compound  case  method  remark  energy difference from the wurtzite phase, E − E_wurtzite [meV per formula unit]
rock salt-type GaN:Mg,Sn (8.33% Mg, 8.33% Sn, relative to all cations)  0 GPa, Ga₄₀Mg₄Sn₄N₄₈ quasirandom supercell, single configuration  LDA  the same calculation in r2SCAN+rVV10 missed its lab check  696.9
zb-AlN:Ga,Gd with Ga on 8.33% and Gd on 8.33% of cation sites  0 GPa, Al₄₀Ga₄Gd₄N₄₈ quasirandom supercell, single configuration  r²SCAN+rVV10  not checked against measurements  49.0
layered hexagonal phase of GaN containing beryllium at 4.17% and hafnium at 4.17% of the cation sites, constrained to stay flat  0 GPa, Ga₄₄Be₂Hf₂N₄₈ quasirandom supercell, single configuration  r2SCAN  not checked against measurements  436.1
rock salt-type Al₀.₆₇Sc₀.₃₃N:Zn,Ti (8.33% Zn, 8.33% Ti, relative to all cations)  0 GPa, Al₂₄Sc₁₆Ti₄Zn₄N₄₈ quasirandom supercell, single configuration  LDA  the same calculation in r2SCAN+rVV10 missed its lab check  -33.4
layered hexagonal (held flat) GaN with Mg on 6.25% of the cation sites and W on 2.08% of the cation sites  stress-free, one quasi-random Ga44Mg3WN48 cell  r2SCAN  not checked against measurements  420.0
rocksalt-structured ZnO with substitutional Ga (8.33% of cation sites) and charge-compensating cation vacancies (4.17% of cation sites)  0 GPa, Zn₄₂Ga₄O₄₈ quasirandom supercell, single configuration  r2SCAN  the same calculation in r2SCAN+rVV10 missed its lab check  154.5
layered hexagonal phase of GaN containing strontium at 4.17% and titanium at 4.17% of the cation sites, constrained to stay flat  0 GPa, Ga₄₄Sr₂Ti₂N₄₈ quasirandom supercell, single configuration  PBEsol  not checked against measurements  415.1
layered hexagonal phase of GaN containing magnesium at 16.7% and tantalum at 8.33% of the cation sites, constrained to stay flat  0 GPa, Ga₃₆Mg₈Ta₄N₄₈ quasirandom supercell, single configuration  LDA  not checked against measurements  306.8
rock salt-type AlN:Li,Si (8.33% Li, 16.7% Si, relative to all cations)  0 GPa, Al₃₆Si₈Li₄N₄₈ quasirandom supercell, single configuration  r²SCAN+rVV10  this method missed its lab check  348.9
layered hexagonal phase of GaN containing strontium at 8.33% and germanium at 8.33% of the cation sites, constrained to stay flat  0 GPa, Ga₄₀Sr₄Ge₄N₄₈ quasirandom supercell, single configuration  r2SCAN  not checked against measurements  462.2
layered hexagonal phase of GaN containing beryllium at 12.5% and hafnium at 12.5% of the cation sites, constrained to stay flat  0 GPa, Ga₃₆Be₆Hf₆N₄₈ quasirandom supercell, single configuration  LDA  not checked against measurements  319.6
layered hexagonal ZnS alloyed with Mg (50% of the cation sublattice), flat layers imposed  0 GPa, Zn₂₄Mg₂₄S₄₈ quasirandom supercell, single configuration  r²SCAN+rVV10  not checked against measurements  202.6
phosphorus-substituted Al₀.₇₅Sc₀.₂₅N in the layered hexagonal structure held planar, with 4.17% of anion sites occupied by P  0 GPa, Al₃₆Sc₁₂P₂N₄₆ quasirandom supercell, single configuration  LDA  not checked against measurements  142.2
calcium-substituted bulk GaN in the graphite-like hexagonal phase (sheets held planar, 18.8% of cations substituted, compensated by removing 6.25% of the nitrogen)  0 GPa, Ga₃₉Ca₉N₄₅ quasirandom supercell, single configuration  HSE06 on r²SCAN+rVV10 geometries  not checked against measurements  303.4
zb-Al₀.₆₇Sc₀.₃₃N supercell whose cation sublattice is 2.08% hafnium and whose anion sublattice is 2.08% carbon  0 GPa, Al₃₁Sc₁₆HfCN₄₇ quasirandom supercell, single configuration  HSE06 on r²SCAN+rVV10 geometries  not checked against measurements  115.7
zinc blende Zn0.67Mg0.33O with Al on 8.33% of the cation sites and compensating vacancies on 4.17% of the cation sites  stress-free, one quasi-random Zn26Mg16Al4O48 cell  PBEsol  not checked against measurements  30.9
layered hexagonal phase of AlN containing strontium at 12.5% and titanium at 12.5% of the cation sites, constrained to stay flat  0 GPa, Al₃₆Sr₆Ti₆N₄₈ quasirandom supercell, single configuration  LDA  not checked against measurements  167.6
layered hexagonal (held flat) GaN with Mg on 4.17% of the cation sites and Ge on 4.17% of the cation sites  stress-free, one quasi-random Ga44Mg2Ge2N48 cell  r²SCAN+rVV10  not checked against measurements  469.0
rock salt GaN with Li on 4.17% of the cation sites and Hf on 8.33% of the cation sites  stress-free, one quasi-random Ga42Hf4Li2N48 cell  PBEsol  the same calculation in r2SCAN+rVV10 missed its lab check  636.8
rocksalt-structured Zn₀.₆₇Mg₀.₃₃O with substitutional Si (2.08% of cation sites) and charge-compensating cation vacancies (2.08% of cation sites)  0 GPa, Zn₃₀Mg₁₆SiO₄₈ quasirandom supercell, single configuration  PBEsol  the same calculation in r2SCAN+rVV10 missed its lab check  42.4
zb-GaN:Sr,Hf with Sr on 8.33% and Hf on 8.33% of cation sites  0 GPa, Ga₄₀Sr₄Hf₄N₄₈ quasirandom supercell, single configuration  r2SCAN  not checked against measurements  29.3
rock salt-type AlN:Ga,Lu (8.33% Ga, 8.33% Lu, relative to all cations)  0 GPa, Al₄₀Ga₄Lu₄N₄₈ quasirandom supercell, single configuration  PBEsol  the same calculation in r2SCAN+rVV10 missed its lab check  266.8
rock salt Al0.75Sc0.25N with Mg on 2.08% of the cation sites and Zr on 2.08% of the cation sites  stress-free, one quasi-random Al34Sc12ZrMgN48 cell  r²SCAN+rVV10  this method missed its lab check  149.7
zb-GaN:Be,Ge with Be on 4.17% and Ge on 4.17% of cation sites  0 GPa, Ga₄₄Be₂Ge₂N₄₈ quasirandom supercell, single configuration  LDA  not checked against measurements  16.1